DFT results

## In2SnO4 (P212121)
r2SCAN+rVV10 results
net magnetic moment μ: 0.00 μB per atom

## Co3Ga2Al2 (R-3m)
DFT-r2SCAN results
volumetric swelling on hydrogen uptake: 3.2 %
average binding energy of interstitial H: -0.10 eV
incorporated H content x (atoms/f.u.): 2
decomposition energy after filling with hydrogen (negative if stable): 93 meV/atom
average volume change per H atom added: 1.4 Å^3